Simulation summary

At the r2SCAN+rVV10 level, CeSnBr6 (C2/m) shows a mean atomic volume of 35 Å^3/atom.
According to r2SCAN+rVV10, Y8RhGe3Te4 (R-3m) has a mean atomic volume of 27 Å^3/atom.
According to r2SCAN, KYP2O7 (P21/c) has a mean atomic volume of 16 Å^3/atom.
According to r2SCAN, Na2ZrS3 (C2/m) has a mean atomic volume of 21 Å^3/atom.
According to r2SCAN+rVV10, K3ScBr6 (P2_1/c) has a mean atomic volume of 33 Å^3/atom.
According to r2SCAN+rVV10, C3H5LiO4 (P2_1/c) has a mean atomic volume of 9 Å^3/atom.
According to r2SCAN+rVV10, Yb(NO3)3 (P2_1/c) has a mean atomic volume of 12 Å^3/atom.
At the r2SCAN level, Sc2BiAs (R-3m) shows a mean atomic volume of 24 Å^3/atom.
According to r2SCAN, Rb2U3OsO12 (C2/m) has a mean atomic volume of 18 Å^3/atom.
At the r2SCAN+U level, Tl2ZnNp3O12 (P-1) shows a mean atomic volume of 18 Å^3/atom.
According to r2SCAN, Y3Ru2Sn7 (Cmmm) has a mean atomic volume of 24 Å^3/atom.
According to r2SCAN, Lu2Cu2O2SeS (P4mm) has a mean atomic volume of 15 Å^3/atom.
According to r2SCAN, Ag5Au2Zn5 (C2/m) has a mean atomic volume of 16 Å^3/atom.
At the r2SCAN+rVV10 level, Cs2CdSiSe4 (Fddd) shows a mean atomic volume of 34 Å^3/atom.
At the r2SCAN+rVV10 level, CsRb2Pb2Br7 (C2/m) shows a mean atomic volume of 41 Å^3/atom.
At the r2SCAN+rVV10 level, Ba2YSb2 (Ibam) shows a mean atomic volume of 41 Å^3/atom.